Computed values

the Xe(100) (Fm-3m)/CdSe(10-10) (P6<sub>3</sub>mc) heterojunction, lattice match 3 was studied in r²SCAN+rVV10 with HSE06 band edges, where its valence-band edge of Xe above that of CdSe equals -1.99 eV and its conduction-band edge of Xe above that of CdSe equals 3.52 eV.
Within r²SCAN+rVV10 with HSE06 band edges, W(110) (Im-3m)/As<sub>2</sub>S<sub>3</sub>(010) (P2<sub>1</sub>/c) (remark: this method failed a lab check: a barrier's change between two metals on one substrate) is found to have a Schottky barrier Φ<sub>n</sub> of 1.74 eV and a Schottky barrier Φ<sub>p</sub> of 0.964 eV.
Within r²SCAN+rVV10 with HSE06 band edges, the SnO<sub>2</sub>(100) (P4<sub>2</sub>/mnm)/Nb<sub>2</sub>O<sub>5</sub>(001) (C2/c) heterojunction, lattice match 2 is found to have a valence-band edge of SnO<sub>2</sub> above that of Nb<sub>2</sub>O<sub>5</sub> of -0.568 eV and a conduction-band edge of SnO<sub>2</sub> above that of Nb<sub>2</sub>O<sub>5</sub> of -1.82 eV.
Within r²SCAN+rVV10, RuAl(100) (Pm-3m) grown on ThOS(001) (P4/nmm) (remark: this method failed a lab check: work of separation) is found to have an ideal work of separation (W<sub>sep</sub>) of 2.58 J/m2.
Within r²SCAN+rVV10 with HSE06 band edges, P-6m2 WC(10-10) on Fd-3m Ge(111), fit 2 (remark: this method failed a lab check: a barrier's change between two metals on one substrate) is found to have a Schottky barrier Φ<sub>n</sub> of 0.811 eV and a Schottky barrier Φ<sub>p</sub> of -0.140 eV.
ZnSiN<sub>2</sub>(100) (Pna2<sub>1</sub>) grown on AlGaN<sub>2</sub>(010) (Pmc2<sub>1</sub>) [wurtzite (10-10)] was studied in r²SCAN+rVV10, where its ideal work of separation (W<sub>sep</sub>) equals 4.17 J/m2, its shortest nearest-neighbor distance across the interface equals 1.78 Å and its interface dipole (ID) equals 0.374 eV.
Within HSE06 + spin-orbit coupling, the In<sub>0.375</sub>Ga<sub>0.625</sub>Sb–In<sub>0.5</sub>Al<sub>0.5</sub>As heterointerface grown on In<sub>0.9</sub>Ga<sub>0.1</sub>As(001) is found to have a conduction-band edge of In<sub>0.5</sub>Al<sub>0.5</sub>As above that of In<sub>0.375</sub>Ga<sub>0.625</sub>Sb of -0.200 eV, a valence-band edge of In<sub>0.375</sub>Ga<sub>0.625</sub>Sb above that of In<sub>0.5</sub>Al<sub>0.5</sub>As of 0.958 eV, a calculated band gap E<sub>g</sub> of In<sub>0.375</sub>Ga<sub>0.625</sub>Sb of 0.362 eV and a calculated band gap E<sub>g</sub> of In<sub>0.5</sub>Al<sub>0.5</sub>As of 1.12 eV.
TiAlN<sub>2</sub>(001) (P4/mmm) [rock salt (100)] grown on KMgF<sub>3</sub>(100) (Pm-3m) was studied in r²SCAN+rVV10, where its shortest nearest-neighbor distance across the interface equals 1.87 Å and its interface dipole (ID) equals 1.53 eV.
the Si<sub>0.25</sub>Ge<sub>0.75</sub>–Si<sub>0.90625</sub>Ge<sub>0.09375</sub> heterointerface grown on Si<sub>0.75</sub>Ge<sub>0.25</sub>(001) was studied in HSE06 + spin-orbit coupling, where its conduction-band edge of Si<sub>0.90625</sub>Ge<sub>0.09375</sub> above that of Si<sub>0.25</sub>Ge<sub>0.75</sub> equals -0.356 eV, its valence-band edge of Si<sub>0.25</sub>Ge<sub>0.75</sub> above that of Si<sub>0.90625</sub>Ge<sub>0.09375</sub> equals 0.614 eV, its calculated band gap E<sub>g</sub> of Si<sub>0.25</sub>Ge<sub>0.75</sub> equals 0.728 eV and its calculated band gap E<sub>g</sub> of Si<sub>0.90625</sub>Ge<sub>0.09375</sub> equals 0.986 eV.
Within r²SCAN+rVV10 with HSE06 band edges, BaMoO<sub>3</sub>(110) (Pm-3m)/SiGe(110) (F-43m) (remark: this method failed a lab check: a barrier's change between two metals on one substrate) is found to have a Schottky barrier Φ<sub>n</sub> of 0.930 eV and a Schottky barrier Φ<sub>p</sub> of 0.0785 eV.
the C(100) (Fd-3m)/NaInS<sub>2</sub>(10-14) (R-3m) heterojunction was studied in r²SCAN+rVV10 with HSE06 band edges, where its valence-band edge of C above that of NaInS<sub>2</sub> equals 1.61 eV and its conduction-band edge of C above that of NaInS<sub>2</sub> equals 4.11 eV.
Within r²SCAN, Hf<sub>4</sub>Os<sub>3</sub>Zn in R-3m is found to have a bulk modulus B of 204 GPa.
the Li<sub>3</sub>Sb(100) (Fm-3m)/MgTe<sub>2</sub>(100) (Pa-3) heterojunction was studied in r²SCAN+rVV10 with HSE06 band edges, where its valence-band edge of Li<sub>3</sub>Sb above that of MgTe<sub>2</sub> equals 0.949 eV and its conduction-band edge of Li<sub>3</sub>Sb above that of MgTe<sub>2</sub> equals 0.235 eV.
CoSi<sub>2</sub>(111) (Fm-3m) grown on CaO<sub>2</sub>H<sub>2</sub>(0001) (P-3m1) was studied in r²SCAN+rVV10, where its shortest nearest-neighbor distance across the interface equals 2.85 Å and its interface dipole (ID) equals 0.702 eV.
Cu(110) (Fm-3m)/GeO<sub>2</sub>(110) (P4<sub>2</sub>/mnm) was studied in r²SCAN+rVV10 with HSE06 band edges (remark: this method failed a lab check: a barrier's change between two metals on one substrate), where its Schottky barrier Φ<sub>n</sub> equals 0.611 eV and its Schottky barrier Φ<sub>p</sub> equals 3.14 eV.
Within r²SCAN+rVV10, Fm-3m Au(110) on P63/mmc SrIn2P2(10-10) is found to have a shortest nearest-neighbor distance across the interface of 2.55 Å and an interface dipole (ID) of 1.57 eV.